Compound & Symmetry & System & Functional & Density of states within about 0.4 eV of the Fermi level [states/eV per atom] \\
\hline
Cu4Ni2InSn & Imma & - & HSE06 hybrid DFT & 0.315 \\
PdCu6 & R-3m, no. 166 & neutral Pd_Cu defect (site 3 of 3), calculated in a cell of 28 atoms & r2SCAN+rVV10 & 0.296 \\